{"compound": "MnIn12", "space_group": "No. 204", "method": "PET-OMat-S (machine-learned potential)", "mean atomic volume [Å³/atom]": 26.1}
{"compound": "Nb3Ru5Ni4", "space_group": "No. 47", "system": "-3% equibiaxial strain in (100)", "method": "r2SCAN+rVV10+SOC", "mean atomic volume [Å³/atom]": 12.9}
{"compound": "Si7C3", "space_group": "No. 8", "method": "DFT-PBEsol", "mean atomic volume [Å³/atom]": 13.8}
{"compound": "BaRh3Sn2", "space_group": "No. 191", "method": "r2SCAN+SOC", "mean atomic volume [Å³/atom]": 21.1}
{"compound": "ZrCu2Sb", "space_group": "No. 194", "method": "DFT-PBEsol", "mean atomic volume [Å³/atom]": 16.8}
{"compound": "Zn2InSb2", "space_group": "I4/mmm", "system": "+1.2% biaxial strain in the (110) plane", "method": "DFT-r2SCAN", "mean atomic volume [Å³/atom]": 25.6}
{"compound": "Al4NP2As", "space_group": "No. 25", "method": "DFT (LDA)", "mean atomic volume [Å³/atom]": 17.6}
{"compound": "ordered HgS0.25Se0.75", "space_group": "No. 12", "method": "DFT-r2SCAN", "mean atomic volume [Å³/atom]": 23.1}
{"compound": "Ba2HfO4", "space_group": "I4/mmm", "method": "MACE-MPA-0 (machine-learned potential)", "mean atomic volume [Å³/atom]": 17.2}
{"compound": "LuIn2", "space_group": "No. 191", "method": "mBEEF", "mean atomic volume [Å³/atom]": 23.8}
{"compound": "Zr3Rh2Ga4", "space_group": "No. 174", "system": "P = 16 GPa", "method": "rVV10", "mean atomic volume [Å³/atom]": 16.1}
{"compound": "C7H8Se", "space_group": "No. 4", "method": "r2SCAN+rVV10", "mean atomic volume [Å³/atom]": 10.5}